DFT results

α-cristobalite SiO2(101) surface with 4.9 single silanol groups per nm², N atom (in C6H20HfLaN3O2; bonded to 2 C, Hf and La) of the adsorbed product of the step La-O-H* + Hf(NMe2)4 → La-O-Hf(NMe2)3* + HNMe2 (earlier: LaCp3 binds at O-H and loses Cp as CpH, then H2O replaces the grafted group's Cp with OH, releasing CpH (twice)), coverage 0.61 per nm²
functional: PBEsol ΔSCF on r2SCAN+rVV10 geometries
remark: not checked against measurements; the product may have lower forms
core-level N 1s binding-energy shift (relative to N bonded to 2 C and Hf in gaseous Hf(NMe2)4): 0.82 eV